Simulation summary

HSE06 gives Ta3Ti2W (space group Cmmm) a V/N of 17.4 Å3/atom.
PET-OMat-S (machine-learned potential) gives NbIr3 (space group P63/mmc) a lowest q = 0 optical phonon frequency ν_opt (minus sign if imaginary) of 101.5 cm⁻¹.